DFT results

formula & symmetry & case & method & remark & result \\
\hline
GeSeF$_2$ & No. 33 & - & HSE06 & - & cell volume per atom 24.9 Å³/atom \\
Ta$_4$Pb$_5$O$_{15}$ & No. 165 & - & r2SCAN & - & cell volume per atom 13.5 Å³/atom \\
AlGaNi$_8$ & No. 38 & H$_{i}$ & r2SCAN & - & binding energy (BE) of one additional H atom 0.23 eV; effective volume of one added hydrogen atom 1.9 Å³; H-induced change in net cell magnetic moment (one atom added) -0.72 μ_B; loss of net moment upon insertion of a single hydrogen atom 0.72 μ_B \\
sodium tetrathioantimonate (Na$_3$SbS$_4$) & No. 5 & (010) facet & LDA & - & E$_{surf}$ 0.30 J m⁻² \\
Mg$_3$Sb$_2$As$_2$O$_6$F$_6$ & No. 42 & - & r²SCAN+rVV10 & - & theoretical band gap 3.95 eV \\
Nb$_4$N$_5$ & No. 87 & - & PBEsol & - & formation energy from the elements -1.22 eV atom⁻¹ \\
Zr$_2$PbBaO$_6$ & No. 146 & - & r2SCAN & - & cell volume per atom 14.8 Å³/atom \\
Sc$_7$Au$_6$AgO$_{14}$ & No. 2 & - & r2SCAN & - & cell volume per atom 13.8 Å³/atom \\
Bi$_2$AgTe$_4$ & No. 166 & - & r²SCAN+rVV10 & - & formation energy from the elements -0.17 eV atom⁻¹ \\
Ta4FeSi & P4/mcc & (001) surface & r2SCAN & - & E$_{surf}$ 2.78 J m⁻² \\
Sc$_2$Pr$_2$SrO$_7$ & No. 36 & - & r²SCAN+rVV10 & 4f levels left out & theoretical band gap 4.44 eV \\
(01-12)-oriented Zr$_2$Sc$_3$KS$_6$ surface & No. 164 & - & r2SCAN & - & E$_{surf}$ 0.72 J m⁻² \\